[r2SCAN] MnAgS2(110) in C2/m, S-terminated, with AgMn beneath: tensile surface stress τ averaged over in-plane directions = 1.7 N/m
[r2SCAN+rVV10] SnBa2S4(110) in P21/c, Ba-terminated, with S beneath: tensile surface stress τ averaged over in-plane directions = 0.3 N/m